Calculated properties

Calculations on GaOCl in Pmmn with r²SCAN+rVV10 yield a highest hole effective mass in any crystal direction of 7.01 m0, an energy separation between the highest and second-highest valence bands at the VBM k-point of 0.17 eV, a minimum CB to CB+1 separation ΔE_min around the CBM of 1.40 eV and a closest approach in energy of the top valence band to the next lower band around the VBM of 0.00 eV. Calculations on the orthorhombic MoB(150) surface with r²SCAN+rVV10 yield a work function Φ of 4.72 eV. With r2SCAN, we obtain for Nd₂NiIrC₄ in Pmm2 a volumetric mass density of 8.78 g/cm^3, a ΔE vs. competing phases of 16 meV/atom and a density of states at the Fermi level of 0.24 per eV per atom. Calculations on HF with trifluoroacetic acid, 250 °C, 2000 Pa with B3LYP-D3(BJ) saddle energies with OrbMol vibrations in Eyring rates (remark: the pressure is the additive's, beside 1,000 Pa of HF) yield a fraction of the nitride etch rate due to the additive of 0.89, a log10 of the nitride etch rate in nm/min of -1.94 and a log₁₀(selectivity for nitride) of 3.75.